Computed values

crystal; space group; case; method; remark; result
CaPt4Ge2; P42/mnm; -; DFT-r2SCAN; -; "principal component of the electric field gradient at the platinum site -8.42 ×10²¹ V/m²; platinum electric field gradient (EFG) asymmetry parameter 0.61"
CoGaRh2; No. 123; -; r2SCAN+SOC; -; "mL(Rh) with spins along the c direction 0.037 Bohr magnetons; orbital moment per Rh atom (M ∥ a) 0.027 Bohr magnetons"
Ba2Pt4RhSb3; No. 115; -; DFT-r2SCAN; -; "Curie temperature 271 K; magnon band width 397 meV; spin-wave exchange stiffness D 810 meV Å²; micromagnetic exchange constant 1.8 pJ/m"
Ir3Ni2Sr; No. 191; iridium-193 Mössbauer spectra; DFT-r2SCAN; -; "ΔEQ(Ir) -2.84 mm/s; principal component of the electric field gradient at the iridium site -18.4 ×10²¹ V/m²; iridium electric field gradient (EFG) asymmetry parameter 0.13"
CsO4PPb; No. 62; T/K = 300; DFT-r2SCAN; -; "median vg (heat carriers, lowest-κ direction) 1.1 km s⁻¹; median phonon lifetime (heat-carrying modes, minimum-κ direction) 5.8 ps"
BaO8P2Pt; No. 12; T/K = 300; DFT-r2SCAN; -; "lattice thermal conductivity κL in the a direction 2.6 W/mK; b-axis lattice thermal conductivity 4.3 W/mK; κ_lat (c axis) 2.1 W/mK"
Ba2S6TaZr; No. 14; mobile holes (h⁺); HSE06+SOC; -; Seebeck coefficient at 300 K and a carrier concentration of 1e+20 cm⁻³ -9 μV/K
ScPtGaSi; Cmc21; -; DFT-r2SCAN; -; silicon electric field gradient (EFG) asymmetry parameter 0.36
Co2Ge2Pd; No. 127; -; r2SCAN+SOC; -; orbital moment per Co atom (M ∥ a) 0.024 Bohr magnetons
PtSc2; No. 62; -; DFT-r2SCAN; -; "principal component of the electric field gradient at the platinum site 15.8 ×10²¹ V/m²; platinum electric field gradient (EFG) asymmetry parameter 0.61"
Sb(01-12)/single-layer PbI2; -; -; r2SCAN+rVV10 with HSE06 band edges; this method failed a lab check: a barrier's change between two contacts, against spectra; φBn -0.143 eV
cubic Y3Al5O12(110) with a hexagonal Zr(10-11) overlayer; -; -; r2SCAN+rVV10; -; interface dipole potential 1.17 eV
RaFeCm2S5; I4cm; -; DFT-r2SCAN; -; atomic volume 23.2 Å^3/atom
AgAu2Sn4; C2/m; 197Au Mössbauer spectrum; DFT-r2SCAN; -; "ΔEQ(Au) 0.80 mm/s; principal component of the electric field gradient at the gold site 7.51 ×10²¹ V/m²; gold electric field gradient (EFG) asymmetry parameter 0.05"
B2FeTa; No. 62; -; r2SCAN+SOC; -; orbital moment per Ta atom (M ∥ a) -0.005 Bohr magnetons
AlNiS2; No. 24; -; DFT-r2SCAN; -; "Ni root mean square displacement (1D RMSD) at 0 K 0.051 angstrom; Al root mean square displacement (1D RMSD) at 0 K 0.052 angstrom; S root mean square displacement (1D RMSD) at 0 K 0.050 angstrom"
RuSe2; Pa-3; holes; HSE06+SOC; -; "Seebeck coefficient at 300 K and a carrier concentration of 1e+18 cm⁻³ 793 μV/K; Seebeck coefficient at 300 K and a carrier concentration of 1e+19 cm⁻³ 595 μV/K; Seebeck coefficient at 300 K and a carrier concentration of 1e+20 cm⁻³ 399 μV/K; Seebeck coefficient at 300 K and a carrier concentration of 1e+21 cm⁻³ 218 μV/K"
AlMnRuSc; No. 216; -; r2SCAN+SOC; -; "Mn orbital moment for magnetization along [1 −1 1] 0.021 Bohr magnetons; Ru orbital moment for magnetization along [1 −1 1] -0.003 Bohr magnetons; Mn orbital moment for magnetization along [110] 0.021 Bohr magnetons; Ru orbital moment for magnetization along [110] 0.001 Bohr magnetons"
Ca8Pd3Pt2; No. 65; -; DFT-r2SCAN; -; "principal component of the electric field gradient at the platinum site -2.96 ×10²¹ V/m²; platinum electric field gradient (EFG) asymmetry parameter 0.07"
Ba4IrPd; No. 15; -; r2SCAN+rVV10; -; "Ba–Ir nearest-neighbor distance 2.86 angstrom; Ba–Pd nearest-neighbor distance 3.07 angstrom"
amorphous Al0.9Sm0.1O1.5 on GaN; -; -; r2SCAN with hybrid band edges; "a learned potential made the glass; 4f levels left out; this method missed its lab check"; valence band offset (hole barrier) 1.197 eV
AuPd2Ta; No. 47; -; DFT-r2SCAN; -; tantalum electric field gradient (EFG) asymmetry parameter 0.44
Ge4IrPd3Y2; No. 99; iridium-193 Mössbauer spectra; DFT-r2SCAN; -; "ΔEQ(Ir) 0.30 mm/s; principal component of the electric field gradient at the iridium site 1.97 ×10²¹ V/m²; iridium electric field gradient (EFG) asymmetry parameter 0.00"
CrRh6Ti; No. 123; -; r2SCAN+SOC; -; "mL(Cr) with spins along the c direction 0.004 Bohr magnetons; orbital moment per Cr atom (M ∥ a) 0.006 Bohr magnetons"